First-principles data

Q: What does RPBE//rev-vdW-DF2 give for the reaction CH2CC* → CHCC* + H* on Mo(110) (remark: not checked against measurements)?
A: The ΔEr (each adsorbed species calculated separately) is -0.24 eV.

Task: estimate the r2SCAN+rVV10//rev-vdW-DF2 result for the decomposition of adsorbed BN(C(CH3)(NCH3))(CH3) to adsorbed Me-amd and an adsorbed boron atom on Ru(10-11) (Me-amd: N,N'-dimethylacetamidinate) (remark: not checked against measurements).
Answer: ΔEr (each adsorbed species calculated separately) -0.26 eV

Task: estimate the HSE06-D3(BJ)//r2SCAN+rVV10 with a ωB97M-V cluster correction result for the etch step (*O)2Si(CH3)2 + HF(g) → (*O)2SiF(CH3) + CH4(g) (HF replacing CH3) on a-SiO2 surface at a coverage of 4.1 Si-CH3 nm⁻² (cleavage of the 1.84 Å bond of the Si initially coordinated by O at 1.64 and 1.65 Å and C at 1.84 and 1.85 Å, cell area 1.45 nm²) (remark: not checked against measurements; may include the release of crowding strain; one patch of a glass that a learned potential made; one site of one small amorphous model).
Answer: reaction energy ΔEr (free reactants → free products) -2.25 eV, energy change on forming the adsorbed products from the separated reactants -2.33 eV and desorption energy E_des of the volatile product 0.08 eV

Task: estimate the rev-vdW-DF2 result for the dissociation of adsorbed SiH4 to adsorbed SiH3 and H on Rh(111) with 1.9 preadsorbed acetylacetonate ligands per nm² (1.57 nm² cell, acac: acetylacetonate) (remark: not checked against measurements; an adsorbed state may be short-lived; it may split as it lands).
Answer: ΔEr (each adsorbed species calculated separately) -1.97 eV

Q: What does RPBE//rev-vdW-DF2 give for Al(CH3)I2* → AlI2* + CH3* on Cu(111) (remark: this method puts whole depositions too far uphill)?
A: The ΔEr (each adsorbed species calculated separately) is 0.95 eV.

Task: estimate the r2SCAN+rVV10//rev-vdW-DF2 result for the reaction CH2N* → CH2* + N* on N/Ti-terminated TiN(100) (remark: not checked against measurements).
Answer: ΔEr (each adsorbed species calculated separately) 1.96 eV

Q: What does r2SCAN+rVV10//rev-vdW-DF2 give for AlH(CH3)2Cl* dissociation to AlH(CH3)2* + Cl* on the IrAl(110) surface exposing both Al and Ir (remark: this method puts whole depositions too far uphill; a bond is so stretched that an adsorbate may be little more than its pieces)?
A: The ΔEr (each adsorbed species calculated separately) is 0.30 eV.

Task: estimate the rev-vdW-DF2 result for W(110): cyclo[CH2CH2CH2CH2CH2CH]* → cyclo[CH2CH2CH2CH2CHCH]* + H* (remark: not checked against measurements).
Answer: ΔEr (each adsorbed species calculated separately) -0.86 eV

Task: estimate the rev-vdW-DF2 result for CH3C(CH2)CH2(ads) → CH3C(CH)CH2(ads) + H(ads) on Al-terminated RuAl(100) (remark: not checked against measurements).
Answer: ΔEr (each adsorbed species calculated separately) 0.72 eV

Q: What does optB88-vdW//r2SCAN+rVV10 give for the reaction O-H* + RuCpEt(CO)2 → O-Ru(C5H5)(CO)2* + C2H6 (RuCpEt(CO)2 = dicarbonyl(cyclopentadienyl)(ethyl)ruthenium) on amorphous HfO2 with 6.7 OH per nm² (1.19 nm² cell) (remark: not checked against measurements; one patch of a glass that a learned potential made)?
A: The energy of the adsorbed products relative to the separated reactants is -1.25 eV, the net reaction energy with reactants and products at infinite separation is -0.84 eV and the desorption energy E_des of the gas-phase product is 0.41 eV.

Task: estimate the rev-vdW-DF2 result for the reaction IrF6* + Si* → IrF5* + SiF* on Si-terminated IrSi(011) (axes b < a < c) (remark: this method puts whole depositions too far uphill).
Answer: ΔEr (each adsorbed species calculated separately) -2.47 eV